DFT results

Within HSE06+D3, C4 O2 S4 in P21/c is found to have a calculated band gap of 3.55 eV.

Ba1 Ge1 Na2 S1 Se3 in P1 was studied in evGW0@r²SCAN, where its calculated band gap equals 3.66 eV.

AtIBr2 in Cmc21 (at 4 GPa) was studied in MGGAC, where its calculated band gap equals 0.97 eV.

Within DFT (r2SCAN), Ba2 La1 O6 Ta1 in P21/c (+1.2% biaxial strain in the (010) plane) is found to have a calculated band gap of 4.10 eV.

Within r²SCAN+SOC, Rb2TiWN4 in I-4 is found to have a calculated band gap of 2.03 eV.

LiBrF6 in R-3m was studied in DFT (r2SCAN), where its calculated band gap equals 3.91 eV.

Within TASK, O2 S1 in Aea2 is found to have a calculated band gap of 3.11 eV.

Within TASK, Mo1 N4 Nb1 Ti2 in R3m is found to have a calculated band gap of 0.00 eV.

Within WC, Cl1 In1 Se1 in P3m1 is found to have a calculated band gap of 1.63 eV.

Zr6GaP2 in P-62m (+3% biaxial strain in the (0001) plane, other dimensions held) was studied in DFT (r2SCAN), where its calculated band gap equals 0.00 eV.

Cs2KTbCl6 in Fm-3m was studied in hybrid DFT (HSE06), where its calculated band gap equals 6.42 eV.

Within CAM-B3LYP, Ag1 F6 Ho1 Rb2 in I4/m is found to have a calculated band gap of 7.98 eV.